Pt3PdSe8 [P2/m] / GFN1-xTB (tight binding) (remark: doubtful: it includes the strain energy of another functional's geometry) / ΔE vs. R-3m order 2.087 meV atom⁻¹
LaTlS2 [R-3m], P2/m order with 50% unlike pairs / DFT (r2SCAN) / ΔE vs. R-3m order 0.000 meV atom⁻¹
Y5Ti3N8 [I4/mmm], C2/m-type order, 58% pairs of dissimilar atoms / TM (remark: doubtful: it includes the strain energy of another functional's geometry) / ΔE vs. R-3m order 70.89 meV atom⁻¹
InSbTe2 [Fd-3m] / PBE0 (remark: doubtful: it includes the strain energy of another functional's geometry) / ΔE vs. R-3m order 2.960 meV atom⁻¹
copper indium diselenide [Cmmm], P2/m-type order, 67% pairs of dissimilar atoms / PET-OMat-S (machine-learned potential) / ΔE vs. R-3m order 16.43 meV atom⁻¹
AgInSe2 [P4/mmm] / PET-MAD-S 1.6 (machine-learned potential) / ΔE vs. R-3m order 97.57 meV atom⁻¹
Pb2SnCdTe4 [R3m], R3m-type order, 10% pairs of dissimilar atoms / hybrid DFT (HSE06) (remark: doubtful: it includes the strain energy of another functional's geometry) / ΔE vs. R-3m order 6.920 meV atom⁻¹
Ba2PdS [Fd-3m] / hybrid DFT (HSE06) / ΔE vs. R-3m order 1.015 meV atom⁻¹
ordered LaP0.5As0.5 [P4/mmm] / BEEF-vdW (remark: doubtful: it includes the strain energy of another functional's geometry) / ΔE vs. R-3m order 6.341 meV atom⁻¹
ordered NaBr0.5I0.5 [P4/mmm], P2/m-type order, 67% pairs of dissimilar atoms / HSE12 (remark: doubtful: it includes the strain energy of another functional's geometry) / ΔE vs. R-3m order 10.79 meV atom⁻¹
Ba4AgAu2Bi [R3m], R3m-type order, 50% pairs of dissimilar atoms / PET-OMat-S (machine-learned potential) / ΔE vs. R-3m order -1.932 meV atom⁻¹
Sr2BiI [R-3m], P2/m-type order, 50% pairs of dissimilar atoms / HISS (remark: doubtful: it includes the strain energy of another functional's geometry) / ΔE vs. R-3m order -0.005 meV atom⁻¹
ordered ScAs0.5Sb0.5 [Imma] / DFT (PBEsol) / ΔE vs. R-3m order 25.83 meV atom⁻¹
NaHoO2 [C2/m], P2/m-type order, 50% pairs of dissimilar atoms / PBEsol+U (remark: doubtful: it includes the strain energy of another functional's geometry) / ΔE vs. R-3m order -6.832 meV atom⁻¹
ordered Hf0.75Zr0.25S2 [C2/m] / r²SCAN50 (remark: doubtful: it includes the strain energy of another functional's geometry) / ΔE vs. R-3m order 0.040 meV atom⁻¹
TiAg [P4/mmm] / PET-OMat-S (machine-learned potential) / ΔE vs. R-3m order -48.80 meV atom⁻¹